Computed values

V_O near the SiO$_{2}$/Al$_{0.25}$Ga$_{0.75}$N interface on the polar faces of Al$_{0.25}$Ga$_{0.75}$N, 3.0 Å into the amorphous SiO2 from interface 1, the metal face, (0001), of Al0.25Ga0.75N against SiO2, total charge 0, reaction: Si-Si + H2O → Si-OH + H-Si
functional: RPBE + transition-state theory with a kT/h prefactor
remark: one path at one site in one model; may include a change elsewhere in the stack; not checked against measurements
decadic logarithm of the forward rate constant in 1/s, corrected for zero-point energy, at 125 °C: -23.8
decadic logarithm of the forward rate constant in 1/s, corrected for zero-point energy, at 400 °C: -8.6
base-10 logarithm of the reverse rate constant (s⁻¹) including zero-point energy at 125 °C: -18.0
base-10 logarithm of the reverse rate constant (s⁻¹) including zero-point energy at 400 °C: -5.1

ordinary bond between two Si atoms near the boundary between SiO$_{2}$ and Si$_{0.75}$Ge$_{0.25}$(001) epitaxially strained to Si, 1.5 Å into the Si0.75Ge0.25 from interface 1, total charge +1, reaction: Si-H-Si → Si-Si + H on a nearby anion
functional: HISS + transition-state theory with a kT/h prefactor
remark: one path at one site in one model; not checked against measurements
decadic logarithm of the forward rate constant in 1/s, corrected for zero-point energy, at 125 °C: -11.8
decadic logarithm of the forward rate constant in 1/s, corrected for zero-point energy, at 400 °C: -1.5
base-10 logarithm of the reverse rate constant (s⁻¹) including zero-point energy at 125 °C: -7.5
base-10 logarithm of the reverse rate constant (s⁻¹) including zero-point energy at 400 °C: 1.0

vacant O site near the junction of HfSiO$_{4}$ with the (001) surface of Si, 0.9 Å into the amorphous HfSiO4 from interface 1, the upper (001) face of Si against HfSiO4, total charge 0, reaction: Si-Si + H2 → Si-H + H-Si
functional: r2SCAN+rVV10 + transition-state theory with a kT/h prefactor
remark: one path at one site in one model; not checked against measurements
decadic logarithm of the forward rate constant in 1/s, corrected for zero-point energy, at 125 °C: -5.0
decadic logarithm of the forward rate constant in 1/s, corrected for zero-point energy, at 400 °C: 2.5
base-10 logarithm of the reverse rate constant (s⁻¹) including zero-point energy at 125 °C: -10.5
base-10 logarithm of the reverse rate constant (s⁻¹) including zero-point energy at 400 °C: -0.7

a Si dangling bond (backed by three O) near the interface of SiO2 on Si(110), 4.3 Å into the amorphous SiO2 from interface 2, total charge 0, reaction: Si-H + H′2 → Si-H′ + HH′
functional: r2SCAN+rVV10 + transition-state theory with a kT/h prefactor
remark: one path at one site in one model; the same calculation in HSE06 missed its lab check
decadic logarithm of the forward rate constant in 1/s, corrected for zero-point energy, at 125 °C: -17.8
decadic logarithm of the forward rate constant in 1/s, corrected for zero-point energy, at 400 °C: -5.0
base-10 logarithm of the reverse rate constant (s⁻¹) including zero-point energy at 125 °C: -18.9
base-10 logarithm of the reverse rate constant (s⁻¹) including zero-point energy at 400 °C: -5.7

SiO$_{2}$ on pseudomorphic Si$_{0.5}$Ge$_{0.5}$(001) with the in-plane lattice constant of Si, Si dangling bond (backed by two Si and one Ge, a centre of the Pb family) near the interface, 0.9 Å into the Si0.5Ge0.5 from interface 1, total charge 0, reaction: Si-H + H′2 → Si-H′ + HH′
functional: RPBE + transition-state theory with a kT/h prefactor
remark: one path at one site in one model; the same calculation in HSE06 missed its lab check
decadic logarithm of the forward rate constant in 1/s, corrected for zero-point energy, at 125 °C: -16.9
decadic logarithm of the forward rate constant in 1/s, corrected for zero-point energy, at 400 °C: -4.5

an O vacancy near the interface of HfO2/SiO2 on Si0.5Ge0.5(001) strained to Si, 0.3 Å into the Si0.5Ge0.5 from interface 1, the upper (001) face of Si0.5Ge0.5 against SiO2, total charge 0, reaction: Si-Si + HF → Si-F + H-Si
functional: HSE06 + transition-state theory with a kT/h prefactor
remark: one path at one site in one model; an end point may not be fully relaxed; more than one step, with one saddle converged; not checked against measurements
decadic logarithm of the forward rate constant in 1/s, corrected for zero-point energy, at 125 °C: 0.5
decadic logarithm of the forward rate constant in 1/s, corrected for zero-point energy, at 400 °C: 5.8
base-10 logarithm of the reverse rate constant (s⁻¹) including zero-point energy at 125 °C: -9.2
base-10 logarithm of the reverse rate constant (s⁻¹) including zero-point energy at 400 °C: 0.1

O vacancy near the polar 4H-SiC/SiO$_{2}$ interfaces (model 3), 5.6 Å into the amorphous SiO2 from interface 1, the Si face, (0001), of 4H-SiC against SiO2, total charge 0, reaction: Si-Si + H2 → Si-H + H-Si
functional: HISS + transition-state theory with a kT/h prefactor
remark: one path at one site in one model; may include a change elsewhere in the stack; not checked against measurements
decadic logarithm of the forward rate constant in 1/s, corrected for zero-point energy, at 125 °C: -12.7
decadic logarithm of the forward rate constant in 1/s, corrected for zero-point energy, at 400 °C: -2.0
base-10 logarithm of the reverse rate constant (s⁻¹) including zero-point energy at 125 °C: -33.2
base-10 logarithm of the reverse rate constant (s⁻¹) including zero-point energy at 400 °C: -14.1

a regular Si-O bond near the interface of SiO2 on Ge(001), 1.8 Å into the amorphous SiO2 from interface 1, total charge 0, reaction: Si-O + H2 → Si-H + H-O
functional: r2SCAN + transition-state theory with a kT/h prefactor
remark: one path at one site in one model; may include a change elsewhere in the stack; not checked against measurements
decadic logarithm of the forward rate constant in 1/s, corrected for zero-point energy, at 125 °C: -18.7
decadic logarithm of the forward rate constant in 1/s, corrected for zero-point energy, at 400 °C: -5.5
base-10 logarithm of the reverse rate constant (s⁻¹) including zero-point energy at 125 °C: -0.7
base-10 logarithm of the reverse rate constant (s⁻¹) including zero-point energy at 400 °C: 5.1

C_3≡C• dangling bond near the interface of SiO$_{2}$ on diamond(111), 0.7 Å into the diamond from interface 1, total charge 0, reaction: C• + HF → C-F + H
functional: r2SCAN+rVV10 + transition-state theory with a kT/h prefactor
remark: one path at one site in one model; not checked against measurements
decadic logarithm of the forward rate constant in 1/s, corrected for zero-point energy, at 125 °C: -21.4
decadic logarithm of the forward rate constant in 1/s, corrected for zero-point energy, at 400 °C: -7.2
base-10 logarithm of the reverse rate constant (s⁻¹) including zero-point energy at 125 °C: 2.5
base-10 logarithm of the reverse rate constant (s⁻¹) including zero-point energy at 400 °C: 7.0

vacant N site near the boundary between Al$_{2}$SiO$_{5}$ and GaN(0001), 0.8 Å into the GaN from interface 2, the N face, (000-1), of GaN against Al2SiO5, total charge +2, reaction: H in the N vacancy → the vacancy + H on a nearby anion
functional: HISS + transition-state theory with a kT/h prefactor
remark: one path at one site in one model; may include a change elsewhere in the stack; not checked against measurements
decadic logarithm of the forward rate constant in 1/s, corrected for zero-point energy, at 125 °C: -17.0
decadic logarithm of the forward rate constant in 1/s, corrected for zero-point energy, at 400 °C: -4.5
base-10 logarithm of the reverse rate constant (s⁻¹) including zero-point energy at 125 °C: 8.1
base-10 logarithm of the reverse rate constant (s⁻¹) including zero-point energy at 400 °C: 10.3